{"formula": "Na6ZnSn2", "sg": "#12", "xc": "PET-MAD-S 1.6 (machine-learned potential)", "E_f [eV/atom]": -0.23}
{"formula": "TaFe3", "sg": "Fm-3m", "xc": "DFT-PBE", "D_calc [g/cm³]": 11.30, "average nearest-neighbor distance [Å]": 2.552, "lattice parameter a [Å]": 5.894, "avg. NN distance at the Fe site (8 neighbors) [Å]": 2.552}
{"formula": "SnSi2", "sg": "Imm2", "case": "on the lattice of GeSi2", "xc": "DFT-PBEsol", "lowest optical phonon frequency at Γ (imaginary shown as negative) [cm-1]": 28.88}
{"formula": "scheelite-type RbTcO4", "sg": "I41/a", "xc": "SevenNet-0 (machine-learned potential)", "E_f [eV/atom]": -1.74}